Simulation summary

When O incorporated on the Se sublattice in B1 PbSe is calculated with r2SCAN+rVV10, the QTAIM charge of the O atom with the defect in the 0 charge state is -1.22 e.